First-principles data

| Formula | System | Method | Remark | Thermodynamic transition level ε(+2/+1) relative to the Ge valence band maximum [eV] |
|---|---|---|---|---|
| regular Ge-Ge bond with 2 added H in the interfacial region of GeO2 on Ge(001) | 1.1 angstroms inside the germanium from interface 1 | TASK | one site in one model; a metastable level in HSE06; the passivant doesn't stay bonded at the defect; its depth differs with its charge; the same calculation in HSE06 missed its lab check | 0.25 |